Crystal	System	Functional	Remark	Result
6-cation-layer CeO2(111) slab (fluorite, Fm-3m) in vacuum	(1×2) surface supercell, unpassivated, 2 Y_Ce + 1 V_O per 102 Å², dopants in the central layers	PBEsol on r²SCAN+rVV10 geometries	not checked against measurements	solution energy (taking up bixbyite Y2O3 and giving off fluorite CeO2) 0.358 eV per Y; absolute difference in vacuum-level step between the doped and undoped films 0.10 eV
a free-standing (010) film of 6 cation layers cut from polar orthorhombic (Pca21) Hf0.5Zr0.5O2	polar axis c, Hf and Zr in alternate planes, 2×1 cell, bare, doped with 2 Y for Hf and 1 O vacancy per 53 Å² cell, dopants in the outermost cation layer	one-shot HSE06 on r²SCAN+rVV10 orbitals and geometries	not checked against measurements	E_sol vs. Y2O3 (bixbyite, consumed) and HfO2 (monoclinic, released) 0.014 eV per Y
isolated slab with 6 metal-atom layers built from bulk P21/c HfO2 in the (-111) orientation	p(2×1), clean surfaces, 2 substitutional Y at Hf sites with 1 O vacancy per 87 Å² cell, dopants in the surface cation layer	one-shot HSE06 on r²SCAN+rVV10 orbitals and geometries	not checked against measurements	E_sol vs. Y2O3 (bixbyite, consumed) and HfO2 (monoclinic, released) -0.419 eV per Y
slab model of the tetragonal ZrO2 (101) surface (P42/nmc, free-standing, 6 cation layers)	indexed on a 3.6 × 3.6 × 5.2 Å cell, bare, doped with 1 Y for Zr and 1 interstitial H per 45 Å² cell, dopants in the middle layers	LDA on r²SCAN+rVV10 geometries	not checked against measurements; the doped film is only metastable	doping energy with bixbyite Y2O3 and H2O as reservoirs and monoclinic ZrO2 as product phase 0.054 eV per Y; absolute difference in vacuum-level step between the doped and undoped films 0.30 eV
self-supporting (101)-cut sheet of tetragonal anatase (I41/amd) TiO2 made up of 6 layers of cations	dopants in the surface cation layer: 1 Y for Ti and 1 interstitial H in a bare 2×1 cell of 39 Å²	PBEsol on r²SCAN+rVV10 geometries	not checked against measurements	solution energy (taking up bixbyite Y2O3 and H2O and giving off rutile TiO2) -0.029 eV per Y; vacuum-level offset of the doped film minus that of the undoped film (dopant-side face relative to the opposite face) -1.45 eV